DFT results

At the GGA-PBEsol level, Cu2HgSnSe2Te2 (Fmm2) (+1% uniaxial strain along [010]) shows a density of states within about 0.2 eV of the Fermi energy of 0.111 states/eV per atom, an energy relative to the unstrained structure of 0.448 meV/atom and a uniaxial tensile stress (negative in compression) of 0.510 GPa.
According to r²SCAN, TaNi6Cu (P-6m2) has a density of states within about 0.2 eV of the Fermi energy of 0.944 states/eV per atom.
According to N12, Si2CGe (P6_3mc) has a density of states within about 0.2 eV of the Fermi energy of 0.224 states/eV per atom.
According to HISS, Ru2AlCu (R-3m) has a density of states within about 0.2 eV of the Fermi energy of 0.503 states/eV per atom and a ⟨v_F⟩ of 3.001 10⁵ m/s.